DFT results

hexagonal La₂Al₂I (P6₃/mmc, #194), V_La⁰ center, simulation box of 30 atoms | r2SCAN | mean radial shift ⟨Δr⟩ of the defect's first neighbours (negative if inward) 0.018 angstrom | maximum atomic displacement in the host lattice 0.086 angstrom
rhombohedral KPd₂O₃ (R3̄m, #166), V_K⁰ center, simulation box of 24 atoms | r2SCAN | mean radial shift ⟨Δr⟩ of the defect's first neighbours (negative if inward) 0.053 angstrom | maximum atomic displacement in the host lattice 0.068 angstrom
tetragonal Bi₂O₂Se (I4/mmm, #139), V_O⁰ center, simulation box of 25 atoms | PBEsol | mean radial shift ⟨Δr⟩ of the defect's first neighbours (negative if inward) -0.032 angstrom | maximum atomic displacement in the host lattice 0.035 angstrom
CuCr2S4 (I41/amd), neutral Cu vacancy, 28-atom cell | PBE | mean radial shift ⟨Δr⟩ of the defect's first neighbours (negative if inward) -0.048 angstrom | maximum atomic displacement in the host lattice 0.098 angstrom
tetragonal W₂CuAl₅ (P4/mmm, #123), V_W⁰ center (next to 8 Al and 4 Cu), simulation box of 32 atoms | r2SCAN | mean radial shift ⟨Δr⟩ of the defect's first neighbours (negative if inward) -0.038 angstrom | maximum atomic displacement in the host lattice 0.135 angstrom
trigonal InGa₃Se₄ (P3m1, #156), V_Se⁰ center (site 4 of 4), simulation box of 32 atoms | PBE+D3(BJ) | mean radial shift ⟨Δr⟩ of the defect's first neighbours (negative if inward) -0.177 angstrom | maximum atomic displacement in the host lattice 0.179 angstrom
SnSi5 (P31m), neutral Si vacancy (site 5 of 5), 36-atom cell | PBE | mean radial shift ⟨Δr⟩ of the defect's first neighbours (negative if inward) -0.026 angstrom | maximum atomic displacement in the host lattice 0.153 angstrom
trigonal CdZnTe₂ (P3m1, #156), V_Cd⁰ center, simulation box of 36 atoms | PBE | mean radial shift ⟨Δr⟩ of the defect's first neighbours (negative if inward) -0.279 angstrom | maximum atomic displacement in the host lattice 0.319 angstrom
Pb4S2SeTe (P-1), neutral S-on-Se antisite, 32-atom cell | PBEsol | mean radial shift ⟨Δr⟩ of the defect's first neighbours (negative if inward) -0.059 angstrom | maximum atomic displacement in the host lattice 0.069 angstrom
rhombohedral TiVC₂ (R3̄m, #166), v_V⁰ center, simulation box of 28 atoms | r2SCAN | mean radial shift ⟨Δr⟩ of the defect's first neighbours (negative if inward) 0.065 angstrom | maximum atomic displacement in the host lattice 0.078 angstrom
monoclinic TaNbP₂ (Pc, #7), V_P⁰ center (site 1 of 2), simulation box of 32 atoms | PBEsol | mean radial shift ⟨Δr⟩ of the defect's first neighbours (negative if inward) 0.007 angstrom | maximum atomic displacement in the host lattice 0.047 angstrom
trigonal WMoAl₁₀ (P312, #149), W_Al⁰ center (site 2 of 5), simulation box of 36 atoms | PBE | mean radial shift ⟨Δr⟩ of the defect's first neighbours (negative if inward) 0.004 angstrom | maximum atomic displacement in the host lattice 0.047 angstrom
tetragonal Cu₂ZnSnS₄ (I4̄2m, #121), Zn_Sn⁰ center, simulation box of 32 atoms | PBE | mean radial shift ⟨Δr⟩ of the defect's first neighbours (negative if inward) -0.108 angstrom | maximum atomic displacement in the host lattice 0.111 angstrom
Sc2In2AlN5 (Imm2), neutral N vacancy (site 1 of 5), 30-atom cell | PBEsol | mean radial shift ⟨Δr⟩ of the defect's first neighbours (negative if inward) -0.018 angstrom | maximum atomic displacement in the host lattice 0.117 angstrom
trigonal MgZnO₂ (P3m1, #156), V_O⁰ center (next to 1 Mg and 3 Zn), biaxial ε_∥ = -4.5% on (0001), 36 atoms/cell | PBEsol | mean radial shift ⟨Δr⟩ of the defect's first neighbours (negative if inward) -0.177 angstrom | maximum atomic displacement in the host lattice 0.265 angstrom
rhombohedral Li₂Si (R3̄m, #166), Si_Li⁰ center (11-fold site), simulation box of 24 atoms | PBEsol | mean radial shift ⟨Δr⟩ of the defect's first neighbours (negative if inward) -0.016 angstrom | maximum atomic displacement in the host lattice 0.344 angstrom
Ta2NbWAl12 (Pmmm), neutral Ta vacancy, 32-atom cell | PBEsol | mean radial shift ⟨Δr⟩ of the defect's first neighbours (negative if inward) -0.038 angstrom | maximum atomic displacement in the host lattice 0.157 angstrom
monoclinic BiSb₃Se₃Te₃ (Cm, #8), V_Se⁰ center (site 3 of 3), simulation box of 30 atoms | PBE+D3(BJ) | mean radial shift ⟨Δr⟩ of the defect's first neighbours (negative if inward) -0.180 angstrom | maximum atomic displacement in the host lattice 0.538 angstrom
TaNbCN (R3m), neutral N vacancy, 28-atom cell | r2SCAN | mean radial shift ⟨Δr⟩ of the defect's first neighbours (negative if inward) -0.050 angstrom | maximum atomic displacement in the host lattice 0.083 angstrom
trigonal Ge₂SbGaTe₅ (P3m1, #156), Ge_Ga⁰ center, simulation box of 36 atoms | rev-vdW-DF2 | mean radial shift ⟨Δr⟩ of the defect's first neighbours (negative if inward) 0.038 angstrom | maximum atomic displacement in the host lattice 0.054 angstrom
monoclinic Ti₇NbN₈ (C2/m, #12), V_Ti⁰ center (site 2 of 4), simulation box of 32 atoms | PBEsol | mean radial shift ⟨Δr⟩ of the defect's first neighbours (negative if inward) 0.063 angstrom | maximum atomic displacement in the host lattice 0.089 angstrom
2H-SiC (P63mc), neutral Si vacancy, 36-atom cell | r2SCAN | mean radial shift ⟨Δr⟩ of the defect's first neighbours (negative if inward) 0.180 angstrom | maximum atomic displacement in the host lattice 0.180 angstrom
L12 Ni₃Fe, V_Ni⁰ center, simulation box of 32 atoms | LDA | mean radial shift ⟨Δr⟩ of the defect's first neighbours (negative if inward) -0.030 angstrom | maximum atomic displacement in the host lattice 0.063 angstrom
orthorhombic Sn₃GeO₈ (Immm, #71), V_Sn⁰ center (site 2 of 2), simulation box of 24 atoms | r2SCAN | mean radial shift ⟨Δr⟩ of the defect's first neighbours (negative if inward) 0.085 angstrom | maximum atomic displacement in the host lattice 0.368 angstrom
monoclinic Si₂CGe (Pm, #6), V_C⁰ center (site 2 of 3), simulation box of 24 atoms | PBEsol | mean radial shift ⟨Δr⟩ of the defect's first neighbours (negative if inward) -0.194 angstrom | maximum atomic displacement in the host lattice 1.129 angstrom
SnMoS2Se2 (P3m1), neutral S-on-Mo antisite (site 1 of 2), 36-atom cell | r2SCAN+rVV10 | mean radial shift ⟨Δr⟩ of the defect's first neighbours (negative if inward) 0.196 angstrom | maximum atomic displacement in the host lattice 0.342 angstrom
trigonal CaZnO₂ (P3m1, #156), V_O⁰ center (site 1 of 6), simulation box of 36 atoms | PBEsol | mean radial shift ⟨Δr⟩ of the defect's first neighbours (negative if inward) -0.009 angstrom | maximum atomic displacement in the host lattice 0.070 angstrom
monoclinic Zr₂Ti₃ (Cm, #8), V_Zr⁰ center (next to 6 Ti and 6 Zr), simulation box of 30 atoms | PBEsol | mean radial shift ⟨Δr⟩ of the defect's first neighbours (negative if inward) -0.079 angstrom | maximum atomic displacement in the host lattice 0.784 angstrom
MoCr2Si6 (C222), neutral Cr-on-Mo antisite, 36-atom cell | PBEsol | mean radial shift ⟨Δr⟩ of the defect's first neighbours (negative if inward) -0.041 angstrom | maximum atomic displacement in the host lattice 0.048 angstrom
trigonal Ga₅AlP₄As₂ (P3m1, #156), V_P⁰ center (site 4 of 4), simulation box of 36 atoms | PBEsol | mean radial shift ⟨Δr⟩ of the defect's first neighbours (negative if inward) -0.208 angstrom | maximum atomic displacement in the host lattice 0.346 angstrom
orthorhombic HfSn₃O₈ (Pmmm, #47), V_Sn⁰ center (site 3 of 3), simulation box of 24 atoms | r2SCAN | mean radial shift ⟨Δr⟩ of the defect's first neighbours (negative if inward) 0.117 angstrom | maximum atomic displacement in the host lattice 0.152 angstrom
rhombohedral GaAl₃O₆ (R3, #146), V_Al⁰ center (site 3 of 3), simulation box of 40 atoms | PBE | mean radial shift ⟨Δr⟩ of the defect's first neighbours (negative if inward) 0.179 angstrom | maximum atomic displacement in the host lattice 0.341 angstrom